## overall reaction WOCl4(g) + (1/2) CH3CH(CH3)OH(g) = W(s) + (3/2) CO(g) + 4 HCl(g)
ωB97M-V with measured sublimation enthalpies results
remark: this method missed its lab check
reaction enthalpy at 298 K: 2.42 eV

## C-N bond scission in adsorbed CN to give C* + N* on Al/Co-terminated CoAl(110)
optB88-vdW//rev-vdW-DF2 results
remark: not checked against measurements
reaction energy (each species adsorbed separately): -0.06 eV

## lateral Cl diffusion within the coincidence-lattice interface of Rh(111) on N-terminated TiN(111), 16:13 coincidence cell, rotation angle 13.9°, TiN strained by -0.4% and -0.4%
DFT (r2SCAN) results
remark: this method missed its lab check; an idealized interface
migration barrier of the pair of substitutional Cl and a vacancy on Rh sites (along [-101]): 1.81 eV
migration barrier of the pair of substitutional Cl and a vacancy on Rh sites (along [1-21]): 1.81 eV

## Ga-Zn-O in the amorphous phase (Ga:Zn at. ratio 5:1), O atom (bonded to 2 Ga and 1 Zn at 1.80 to 2.10 Å), no defects, quench #7
LAK on r²SCAN geometries results
remark: such values missed their lab check; a learned potential made the glass
quadrupole coupling C_Q of ¹⁷O: 4.83 MHz

## Ga-Zn-O in the amorphous phase (Ga:Zn at. ratio 1:1), Zn atom (bonded to 4 O at 1.93 to 2.00 Å), no defects, quench #8
LAK on r²SCAN geometries results
remark: such values missed their lab check; a learned potential made the glass
quadrupole coupling C_Q of ⁶⁷Zn: 16.9 MHz

## Mn substituting for Mo at the coincidence interface of tetragonal MoSi2(110) with Ti(0001), A = 0.71 nm² per solute, coincidence lattice of 4:9 surface meshes, azimuthal rotation 0.1°, Ti strained by 2.8% and 2.5%
DFT (r2SCAN) results
remark: this method missed its lab check; an idealized interface, with no sites tried inside the Ti; the conductor would break within itself first
Rice-Wang change in the work of separation per solute atom (negative if embrittling) (solute on the Ti fracture surface): 1.65 eV
change in the work of separation per area (solute on the Ti fracture surface): 0.37 J/m²

## AbbA BaC-stacked antiparallel bilayer of CdI2-type ZnCl2 on GaS, stacking listed bottom to top, anions in uppercase, layers strained to a common in-plane lattice constant
DFT (LDA) results
remark: not checked against measurements
interlayer spacing between the facing atomic planes: 3.031 Å
electrostatic potential step (vacuum above minus below): 91.6 mV
interlayer shear mode of rigid layers: 16.5 cm-1
interlayer breathing mode of rigid layers: 33.5 cm-1

## HfO2 (hafnium oxide) (space group Pca21, orthorhombic), La_Hf center, charge +1, spin 1, about C1 symmetry, nucleus: O with 1 O at 2.08 Å and 4 Hf at 2.20 to 2.30 Å, 6.36 Å from the atom with the most spin
DD-PBE0 on HSE06 geometries results
remark: a lower, rearranged state exists; the defect's images may have set the spin's place; the electron may be partly the host's own
isotropic ¹⁷O hyperfine coupling a: -32.6 MHz
axial ¹⁷O hyperfine coupling b (A∥ = a + 2b): -31.5 MHz
quadrupole coupling eQVzz/h of ¹⁷O: -6.12 MHz
net spin on the atom (in its Voronoi cell): 0.383 electrons

## In-Zn-O in the amorphous phase (In:Zn at. ratio 5:1), O atom (of a hydroxyl; neighbours In at 2.23 Å (which has 5 O), In at 2.23 Å (5 O), In at 2.27 Å (6 O); H at 0.988 Å; 0.99 Å from the defect) at interstitial H (charge +1; as a hydroxyl; nearest metals In at 2.6 Å, In at 2.8 Å, In at 2.9 Å, In at 2.9 Å and In at 3.1 Å), spectral broadening 1 eV, measured ZnO peak used as the energy calibration standard
r²SCAN with half a core hole results
remark: such values missed their lab check; a learned potential made the glass
onset of the O K-edge absorption (where the cross-section reaches 0.25 Mb): 533.29 eV
centroid of the O K-edge absorption (over 528 to 548 eV): 539.92 eV
peak energy of the O K-edge absorption (1st of 3 peaks): 535.1 eV
peak energy of the O K-edge absorption (2nd of 3 peaks): 540.1 eV
peak energy of the O K-edge absorption (3rd of 3 peaks): 545.4 eV

## ZrN (zirconium nitride) (space group Fm-3m, cubic), In_N center
optB86b-vdW on r²SCAN geometries results
remark: not checked against measurements
solution energy (against bulk In and N2): 10.28 eV

## pristine Cu(111), C atom (bonded to O and 3 C) of intact adsorbed tBuOH, 1.14 nm⁻² coverage
r²SCAN ΔSCF on r²SCAN+rVV10 geometries results
remark: not checked against measurements
initial-state part of the C 1s shift (relative to C bonded to O and 3 C in gaseous tBuOH, after adding the adsorbate-free surface's work function): 1.49 eV

## amorphous Ga-Zn oxide (Ga:Zn = 1:5), O atom (bonded to 4 Zn; 3.57 Å from the defect) at an O vacancy (charge 0; the missing O was bonded to 5 Zn; nearest metals Zn at 1.9 Å, Zn at 2.0 Å, Zn at 2.1 Å, Zn at 2.4 Å and Zn at 2.6 Å)
DFT (r2SCAN) results
remark: such values missed their lab check; a learned potential made the glass
quadrupole coupling C_Q of ¹⁷O: 3.00 MHz
field-gradient asymmetry η: 0.69

## diamond cubic silicon (space group Fd-3m, cubic), S_Si-Sb_Si associate, charge state 0, total spin 1/2, approximate point group C3v
DD-PBE0 on HSE06 geometries results
remark: the cell is far too small for this state
net spin on all the S atoms: 0.03 electrons
net spin on all the Sb atoms: 0.01 electrons
net spin on all the Si atoms: 0.96 electrons

## wurtzite aluminum nitride, Li_Al-Sc_Al associate, charge 0, spin 1, about Cs symmetry, nucleus: Al with 4 N at 1.87 to 1.88 Å, 1.88 Å from the atom with the most spin, mean of 2 alike
r²SCAN on HSE06 geometries results
quadrupole coupling eQVzz/h of ²⁷Al: 2.83 MHz
net spin on the atom (in its Voronoi cell): -0.005 electrons

## Ge(111) with a monolayer of F (one on each outermost Ge atom), etch step H(g) → H (on the site's neighbour Ge), with the surface's Ge-Ge parted (the first reaction of H• near the Ge-Ge back bond of (*Ge)2GeF2; once the site has reacted with 1 F2), computational cell spanning 1.25 nm² in the surface plane
r²SCAN+rVV10 results
remark: an adsorbed atom starts beneath the surface
length of the new Ge-H bond in the product: 1.53 Å

## Ga-Zn-O in the amorphous phase (Ga:Zn at. ratio 2:1), H atom (of a hydroxyl; nearest O at 1.015 and 1.61 Å; its O has Ga at 1.88 Å (which has 4 O), Ga at 1.88 Å (4 O)) at interstitial H (charge +1; as a hydroxyl; nearest metals Ga at 2.4 Å, Ga at 2.6 Å, Zn at 2.6 Å, Ga at 2.6 Å and Zn at 3.2 Å)
HSE06 on r²SCAN geometries results
remark: such values missed their lab check, which had only other elements; a learned potential made the glass
quadrupole coupling C_Q of ²H: 0.162 MHz
field-gradient asymmetry η: 0.12

## periclase (magnesium oxide), O_i center, C_2h configuration in charge state +1
PBEsol at r²SCAN's lattice results
bond length O-O (at the defect): 1.370 Å

## sixfold-coordinated site on the α-AlF3 (01-12) surface, reaction Al* + 3 F* + 3 SiBr4(g) → Al vacancy + AlBr3(g) + 3 SiFBr3(g) at a top Al atom (originally bonded to 6 F), simulation cell with a 1.92 nm² cross-section parallel to the surface
HSE06-D3(BJ)//r²SCAN+rVV10 results
remark: r2SCAN+rVV10 missed its lab check on which materials etch
overall reaction energy per atom removed: 4.48 eV

## a Ga vacancy with added 3 H near the interface of Al2SiO5 on GaN(0001), 3.5 Å into the GaN from interface 1, the Ga face, (0001), of GaN against Al2SiO5
DFT (r2SCAN) results
remark: one site in one model; the defect moves or rebonds away from this site; includes a wider rearrangement of the stack; not checked against measurements
binding energy (positive if bound) relative to 3 free H atoms (Fermi level at mid-gap of GaN): 13.38 eV

## HfZrO4 (HZO) (space group P-1, triclinic), Ce_Hf center, ordered phase of the alloy
r²SCAN with HSE06 band edges results
remark: not checked against measurements
zero phonon line (hole capture at charge -1): 3.74 eV
relaxation energy (hole capture at charge -1): 0.90 eV
mean phonon energy (hole capture at charge -1): 77 meV
lower bound on the Huang Rhys factor (hole capture at charge -1): 11.6
classical barrier to nonradiative capture (hole capture at charge -1): 2.27 eV
emission width at 300 K (hole capture at charge -1): 0.65 eV

## isolated system of one neutral osmium atom and one neutral iridium atom, zero of energy at infinitely separated atoms, lowest electronic state obtained
scalar-relativistic PBE0 results
remark: not checked against measurements
interaction energy (0.45 Å apart): 7677.8 eV
interaction energy (0.5 Å apart): 5376.7 eV
interaction energy (0.6 Å apart): 2726.8 eV
interaction energy (0.7 Å apart): 1494.8 eV
interaction energy (0.8 Å apart): 854.2 eV
interaction energy (0.9 Å apart): 500.8 eV

## CdTe (cadmium telluride) (space group F-43m, cubic), shear plane (110), shear direction [001], remaining stresses zero
DFT (r2SCAN) results
remark: past the peak, where the crystal may have given way
strain energy (at 25.8% shear strain): 167.3 meV/atom

## 2H-MoTe2 (P63/mmc) with a substitutional S_Te density of 2.6×10²⁰ cm⁻³ (1% of the Te sublattice), non-SOC calculation, bulk layered phase, ordered array of charge-neutral dopants, undoped lattice constants from r2SCAN+rVV10
r²SCAN on r²SCAN+rVV10 geometries results
remark: not checked against measurements
dopant scattering potential for electrons (rms matrix element times cell volume, between states 0.71 Å⁻¹ apart and 0.00 eV from the band edge): 18 eV Å³

## amorphous In-Ga oxide (In:Ga = 2:1), Ga atom (bonded to 4 O at 1.81 to 1.87 Å), defect-free, quenched sample 6
r²SCAN with semicore states results
remark: such values missed their lab check; a learned potential made the glass
quadrupole coupling C_Q of ⁷¹Ga: 16.8 MHz

## β-Si3N4(0001) slab whose surface carries 6.0 F atoms and 6.0 NH species per nm², ligand transfer F* + SiCl3(CH3) → Cl* + SiFCl2(CH3), which hands Cl to a top Si atom (originally bonded to 3 N and 1 F), simulation cell with a 1.50 nm² cross-section parallel to the surface
ωB97M-V//r²SCAN+rVV10 with a CCSD(T) cluster correction results
remark: r2SCAN+rVV10 missed its lab check on barriers
activation barrier (from the adsorbed state): 2.47 eV
transition-state energy (relative to the separated reactants): 2.02 eV
reverse barrier (from the adsorbed products): 2.40 eV
overall barrier (largest rise from any state to a later one, desorption included): 2.47 eV

## amorphous In2O3, O atom (bonded to 4 In; 3.10 Å from the defect) at an O vacancy with one H 2.5 Å away (charge -1; as H on metal; the missing O was bonded to 3 In; the metals nearest to the vacant site are In at 1.7 Å, In at 2.0 Å, In at 2.5 Å, In at 3.3 Å and In at 4.0 Å)
LAK on r²SCAN geometries results
remark: such values missed their lab check; a learned potential made the glass; it may ionize in a larger cell; metals trap two of the electrons, and in HSE06 such forms are almost never as stable as charge +1
quadrupole coupling C_Q of ¹⁷O: 1.60 MHz

## α-cristobalite SiO2(101) with 4.9 single silanols per nm², band of the Si-O stretch of O bonded to Hf and Si (mixed with the Hf-O stretch of O bonded to Hf and Si; one mode per cell) at the reacting site after the step O-H* + Hf(OiPr)4 → O-Hf(OiPr)3* + iPrOH, 1.6 nm² cell
r²SCAN+rVV10 results
remark: such values missed their lab check in r2SCAN+rVV10; the product may have lower forms
harmonic wavenumber: 1064 cm-1
harmonic wavenumber with D in place of H: 1052 cm-1

## amorphous Ga2O3, Ga atom (neighbours O at 1.87, 2.00, 2.05 and 2.06 Å; H at 1.52 Å; nearest metal Ga at 3.03 Å; 1.52 Å from the defect) at an O vacancy with one H 2.5 Å away (charge -1; as H on metal; the missing O was bonded to 3 Ga; the metals nearest to the vacant site are Ga at 1.1 Å, Ga at 1.6 Å, Ga at 2.5 Å, Ga at 3.1 Å and Ga at 3.4 Å)
HSE06 on r²SCAN geometries results
remark: such values missed their lab check; a learned potential made the glass; metals trap two of the electrons
quadrupole coupling C_Q of ⁷¹Ga: -40.3 MHz
field-gradient asymmetry η: 0.30

## zinc-blende gallium phosphide (space group F-43m, cubic), Si_P center, charge 0, spin 1/2, about Cs symmetry, nucleus: P with 4 Ga at 2.36 to 2.37 Å, 3.88 Å from the atom with the most spin, mean of 2 alike
hybrid DFT (HSE06) results
remark: probably depends on the cell's size; sensitive to the k-mesh
net spin on the atom (in its Voronoi cell): 0.050 electrons
net s spin on the atom (in its PAW sphere): 0.001 electrons
net p spin on the atom (in its PAW sphere): 0.032 electrons
net d spin on the atom (in its PAW sphere): 0.001 electrons

## reaction Ti(CH3)Cl3* → Ti(CH3)Cl2* + Cl* on Al-terminated γ-TiAl(110) precovered with 17.5 Al per nm², 1.37 nm² of surface per periodic cell
RPBE//rev-vdW-DF2 results
remark: DFT didn't follow the whole path; the reactant is unbound in this method, so this means little
activation barrier from the adsorbed reactant: 0.15 eV

## second transition state in the aqueous cleavage of the Si-N bond of Si(OH)2F-NHSiH3 (a cluster model of silicon nitride) by two HF, 3 further explicit waters, etchant at 1 mol/L, its parts already together, associative path; at this point: Si-N breaks
B3LYP-D4/C-PCM results
Si-N distance (bond to the leaving group): 2.366 Å
magnitude of the imaginary frequency: 154 cm-1

## MoOCl4 on CO/Mo(110) at a precoverage of 10.7 CO/nm², 1.12 nm² of surface per periodic cell
optB88-vdW//rev-vdW-DF2 results
remark: a rough estimate, and no saddle; the path's top lies elsewhere
energy to press the molecule through the layer, relative to the gas: 0.50 eV